Simulation summary

- α-quartz SiO2(0001) with a geminal silanol surface concentration of 9.7 × 10¹⁴ cm⁻², surface O atom (bonded to Si, and to Hf of the adsorbate; accepting an H bond from O; 0.3 Å above the adsorbate-free surface's top heavy atom) beside reacted Hf(NEtMe)4 (turned into C12H33HfN4 (with H from the slab, on O)), coverage 0.70 per nm²: r2SCAN+rVV10 (remark: other products may be lower) bond length O-Si 1.61 Å, bond length O-Hf (to the adsorbate) 2.22 Å, hydrogen-bond length from H to its acceptor (accepted from O) 1.62 Å